DFT results

ωB97M-V//ωB97X-D3(BJ) gives the gas-phase ion-pair formation e⁻ + AlEt → Al⁺ + C2H5⁻ + e⁻ (remark: not checked against measurements) a thermochemical threshold energy at 0 K of 8.72 eV.
r2SCAN+rVV10+SOC predicts that free-standing 2H-MoTe$_{2}$ monolayer with an adsorbed O atom (remark: the same atoms are lower as another defect; such values missed their lab check) has a transition level above valence band (0/-1) of 1.23 eV, a transition level below conduction band (0/-1) of -0.20 eV and a transition level relative to the vacuum level (0/-1) of -3.71 eV.
RPBE//rev-vdW-DF2 predicts that the reaction Ru(CH2CHCH2)(cod)* → Ru(cod)* + CH2CHCH2* on Ru(0001) (cod: 1,5-cyclooctadiene) (remark: this method puts whole depositions too far uphill) has a reaction energy (each species adsorbed separately) of -0.41 eV.
LAK predicts that one Al atom replacing W in the W(110)/a-Al$_{2}$O$_{3}$/W(110) structure with 6.2 added O per nm² (interface 1, first electrode layer from the oxide, 2 oxygen and 6 tungsten neighbours, N = 8.8×10¹³ cm⁻²) (remark: one site in one model; includes a wider rearrangement of the stack; not checked against measurements) has a formation energy at the electrode's Fermi level (against fcc Al and bcc W) of -0.82 eV.
HSE06//r2SCAN+rVV10 predicts that Si(100)-(2×1) slab, one OH plus one H per dimer, every OH on the same row side, after F substitution of 1.7 OH per square nanometre (1.18 nm^2 surface supercell) (remark: r2SCAN+rVV10 missed its lab check on level shifts) has a highest occupied level of the slab's upper half (relative to vacuum) of -5.68 eV and a lowest unoccupied level of the slab's upper half (relative to vacuum) of -3.91 eV.
transition-state theory on ωB97M-V//r2SCAN+rVV10 predicts that the reaction O-H* + Hf(OtBu)4 → O-Hf(OtBu)3* + tBuOH (Hf(OtBu)4 = tetrakis(tert-butoxo)hafnium) at a full inhibitor layer of butylphosphonic acid (bound by BuPO3H2 + OH* → PC4H10O3* + H2O; 3.3 per nm²) on amorphous HfO$_{2}$ with 6.7 OH/nm² (1.19 nm² surface unit cell, gas-phase pressure of 10 Pa) (remark: not checked against measurements; crowded by its periodic images; from a constrained structure, not a true saddle; one patch of a glass that a learned potential made; other bonds change too; the final products' energy is unknown; with estimated vibrations) has a log10 of the net rate per site in s⁻¹, ignoring competing reactions (150 °C) of -73.5, a log10 of the net rate per site in s⁻¹, ignoring competing reactions (250 °C) of -61.0 and a log10 of the net rate per site in s⁻¹, ignoring competing reactions (350 °C) of -52.5.
r2SCAN-D4//ωB97X-D3(BJ) gives the unimolecular decomposition of SeOCl$_{2}$(g) to SeCl$_{2}$(g) and O(g) (remark: not checked against measurements) a bond dissociation energy at 0 K of 3.97 eV.
ωB97M-V/SMD//B3LYP-D4 with 12 explicit outer waters gives [Cu(H$_{2}$O)$_{6}$]²⁺ + C$_{7}$H$_{4}$O$_{3}$²⁻ = [Cu(C$_{7}$H$_{4}$O$_{3}$)(H$_{2}$O)$_{4}$] + 2 H$_{2}$O (aqueous) (ligand, in any protonation state: salicylate) (remark: this method missed its lab check; the method's mean absolute error on like measurements is 1.8 log units) a log10 of the binding constant at 25 °C of 13.8 and a standard Gibbs energy of reaction at 25 °C of -79.0 kJ/mol.